Computed values

reaction RhI(CO)₃(g) + e⁻ → RhI(CO)₂⁻(g) + CO(g)
functional: PBE0-D3(BJ)//ωB97X-D3(BJ)
remark: not checked against measurements
thermochemical threshold Eth(0 K): -0.88 eV

dissociative (e,2e) ionization of gas-phase AlF(OH) to OH⁺ and neutral AlF
functional: B2GP-PLYP-D3(BJ)//ωB97X-D3(BJ)
remark: not checked against measurements
thermochemical threshold Eth(0 K): 16.26 eV

gas-phase EI fragmentation pathway AsBr₃ + e⁻ → AsBr₂ + Br⁺ + 2e⁻
functional: ωB97M-V//ωB97X-D3(BJ)
remark: not checked against measurements
thermochemical threshold Eth(0 K): 14.15 eV

gas-phase dissociative ionization e⁻ + AsH2(SMe) → AsH(SMe)⁺ + H + 2 e⁻
functional: B2GP-PLYP-D3(BJ)//ωB97X-D3(BJ)
remark: not checked against measurements
thermochemical threshold Eth(0 K): 10.29 eV

gas-phase dissociative ionization e⁻ + Zr(OMe)4(NH3) → Zr(OMe)4⁺ + NH3 + 2 e⁻
functional: r²SCAN-D4//ωB97X-D3(BJ)
remark: not checked against measurements
thermochemical threshold Eth(0 K): 9.19 eV

electron-impact ion-pair formation from gas-phase H₃PO₄ giving H⁺ and HOPO₂OH⁻, parent molecule: phosphoric acid
functional: B2GP-PLYP-D3(BJ)//ωB97X-D3(BJ)
remark: not checked against measurements
thermochemical threshold Eth(0 K): 14.13 eV

gas-phase ion-pair formation e⁻ + Ga(OMe) → Ga⁺ + OCH3⁻ + e⁻
functional: CCSD(T)//ωB97X-D3(BJ)
remark: not checked against measurements
thermochemical threshold Eth(0 K): 8.58 eV

gas-phase dissociative ionization e⁻ + WCl5(OEt) → WCl5⁺ + OEt + 2 e⁻
functional: ωB97M-V//ωB97X-D3(BJ)
remark: not checked against measurements; a structure keeps a stray imaginary mode
thermochemical threshold Eth(0 K): 11.41 eV

gas-phase ion-pair formation e⁻ + As(vinyl)2 → As(vinyl)⁻ + C2H3⁺ + e⁻
functional: r²SCAN-D4//ωB97X-D3(BJ)
remark: not checked against measurements
thermochemical threshold Eth(0 K): 10.65 eV

the gas-phase dissociative ionization e⁻ + GaMe(SiMe3) → GaMe⁺ + SiMe3 + 2 e⁻
functional: CCSD(T)//ωB97X-D3(BJ)
remark: not checked against measurements
thermochemical threshold Eth(0 K): 9.10 eV

gas-phase dissociative ionization e⁻ + FeCpH → FeH⁺ + Cp + 2 e⁻
functional: PBE0-D3(BJ)//ωB97X-D3(BJ)
remark: not checked against measurements
thermochemical threshold Eth(0 K): 11.15 eV

the gas-phase dissociative ionization e⁻ + Ru(C6H6) → Ru⁺ + C6H6 + 2 e⁻
functional: CCSD(T)//ωB97X-D3(BJ)
remark: not checked against measurements; a large triples correction; an atom's spin-orbit lowering may be too small
thermochemical threshold Eth(0 K): 9.26 eV

gas-phase EI fragmentation pathway SiF₃(OAc) + e⁻ → SiF₂(OAc) + F⁺ + 2e⁻
functional: r²SCAN-D4//ωB97X-D3(BJ)
remark: not checked against measurements
thermochemical threshold Eth(0 K): 24.34 eV

the gas-phase dissociative electron attachment e⁻ + ZnH(OMe) → Zn(OMe)⁻ + H
functional: CCSD(T)//ωB97X-D3(BJ)
remark: not checked against measurements
thermochemical threshold Eth(0 K): 1.77 eV

gas-phase dissociative electron attachment e⁻ + NHtBu → tBu + NH⁻, parent molecule: tert-butylaminyl radical
functional: CCSD(T)//ωB97X-D3(BJ)
remark: not checked against measurements
thermochemical threshold Eth(0 K): 2.99 eV

gas-phase dissociative electron attachment e⁻ + InEt2(hmds) → InEt2 + hmds⁻, hmds: bis(trimethylsilyl)amido
functional: PBE0-D3(BJ)//ωB97X-D3(BJ)
remark: not checked against measurements
thermochemical threshold Eth(0 K): 1.07 eV

gas-phase dissociative ionization e⁻ + Et2S → CH3CH2SCH2CH2⁺ (rearranged) + H + 2 e⁻, parent molecule: diethyl sulfide
functional: B2GP-PLYP-D3(BJ)//ωB97X-D3(BJ)
remark: not checked against measurements
thermochemical threshold Eth(0 K): 10.28 eV

e + CF₃CHFCF₃ → CF₃ + CF₃CHF+ + 2e (dissociative ionization, gas phase), parent molecule: 1,1,1,2,3,3,3-heptafluoropropane
functional: B2GP-PLYP-D3(BJ)//ωB97X-D3(BJ)
remark: this method's mean absolute error is over its lab check's limit
thermochemical threshold Eth(0 K): 13.48 eV

gas-phase EI fragmentation pathway TaCl₃Br₂ + e⁻ → TaCl₃Br + Br⁺ + 2e⁻
functional: B2GP-PLYP-D3(BJ)//ωB97X-D3(BJ)
remark: not checked against measurements
thermochemical threshold Eth(0 K): 14.77 eV

Br⁻ production by DEA to gas-phase CClBrI with CClI as the neutral fragment
functional: B2GP-PLYP-D3(BJ)//ωB97X-D3(BJ)
remark: not checked against measurements
thermochemical threshold Eth(0 K): -0.82 eV

gas-phase ion-pair formation e⁻ + Se(OEt) → Se⁻ + OEt⁺ (rearranged) + e⁻
functional: B2GP-PLYP-D3(BJ)//ωB97X-D3(BJ)
remark: not checked against measurements
thermochemical threshold Eth(0 K): 6.73 eV

gas-phase dissociative ionization e⁻ + Ir(MeCp)(chd) → Ir(MeCp)⁺ + chd + 2 e⁻, chd: 1,3-cyclohexadiene
functional: B2GP-PLYP-D3(BJ)//ωB97X-D3(BJ)
remark: not checked against measurements
thermochemical threshold Eth(0 K): 11.38 eV

gas-phase dissociative electron attachment e⁻ + BMe2Br → BMe2 + Br⁻
functional: ωB97M-V//ωB97X-D3(BJ)
remark: not checked against measurements
thermochemical threshold Eth(0 K): 1.33 eV

the gas-phase dissociative ionization e⁻ + AlH2(NEtMe) → AlH2 + NEtMe⁺ (rearranged) + 2 e⁻
functional: CCSD(T)//ωB97X-D3(BJ)
remark: not checked against measurements
thermochemical threshold Eth(0 K): 9.32 eV

gas-phase dissociative ionization e⁻ + ZrCl3(NEt2) → ZrCl2(NEt2) + Cl⁺ + 2 e⁻
functional: r²SCAN-D4//ωB97X-D3(BJ)
remark: not checked against measurements
thermochemical threshold Eth(0 K): 18.07 eV

gas-phase dissociative ionization e⁻ + SnH2(OMe2) → SnH2⁺ (as loosely held pieces) + Me2O + 2 e⁻
functional: B2GP-PLYP-D3(BJ)//ωB97X-D3(BJ)
remark: not checked against measurements
thermochemical threshold Eth(0 K): 8.30 eV

the gas-phase dissociative ionization e⁻ + AlHI → AlI⁺ + H + 2 e⁻
functional: CCSD(T)//ωB97X-D3(BJ)
remark: not checked against measurements
thermochemical threshold Eth(0 K): 10.28 eV

gas-phase dissociative ionization e⁻ + AlEt2 → AlEt⁺ + C2H5 + 2 e⁻
functional: ωB97M-V//ωB97X-D3(BJ)
remark: not checked against measurements
thermochemical threshold Eth(0 K): 8.97 eV

F-loss channel forming MoHF₃⁻ in DEA to gaseous MoHF₄
functional: r²SCAN-D4//ωB97X-D3(BJ)
remark: not checked against measurements
thermochemical threshold Eth(0 K): 2.80 eV

gas-phase dissociative electron attachment e⁻ + SiH(OEt)2 → SiH(OEt) + OEt⁻
functional: r²SCAN-D4//ωB97X-D3(BJ)
remark: not checked against measurements
thermochemical threshold Eth(0 K): 1.89 eV

the gas-phase dissociative ionization e⁻ + EtC≡CEt → CH3CH2CCCH2CH2 + H⁺ + 2 e⁻, parent molecule: 3-hexyne
functional: r²SCAN-D4//ωB97X-D3(BJ)
thermochemical threshold Eth(0 K): 17.70 eV

Cl-atom loss on electron ionization of gaseous TiHCl (products: TiH⁺ + Cl + 2 e⁻)
functional: r²SCAN-D4//ωB97X-D3(BJ)
remark: not checked against measurements
thermochemical threshold Eth(0 K): 11.70 eV